First-principles data

[transition-state theory on optB88-vdW//r2SCAN+rVV10] (110) face of tungsten with a half monolayer of atomic oxygen adsorbed in threefold hollow positions (2×1 periodicity), reaction Hf(NMe2)4 → C8H23HfN4* + H* (by C-H scission, on the surface's metal atoms; Hf(NMe2)4 = tetrakis(dimethylamido)hafnium), 1.13 nm² surface unit cell, gas-phase pressure of 10 Pa (remark: r2SCAN+rVV10 missed its lab check on sticking probabilities; with estimated vibrations): log10 of the rate constant of the reverse reaction in s⁻¹ at 250 °C = 10.0, log10 of the reactive uptake coefficient at 250 °C = 0.0
[transition-state theory on rev-vdW-DF2//r2SCAN+rVV10] clean Ru(0001) surface, reaction MoCl5 → MoCl4* + Cl* at a full inhibitor layer of acetylacetone (enol) (bound by Hacac → C5H7O2* + ½ H2; 2.5 per nm²), 1.57 nm² surface unit cell, gas-phase pressure of 10 Pa (remark: not checked against measurements; from a constrained structure, not a true saddle; its electronic state is in doubt; the inhibitors move aside, over an unknown barrier; the rate leaves out the wait in a deeper state, so may be far too fast; the top may be a constrained point on the way into the layer; with estimated vibrations): log10 of the rate constant of the reverse reaction in s⁻¹ at 400 °C = -8.3, log10 of the reactive uptake coefficient at 400 °C = -0.2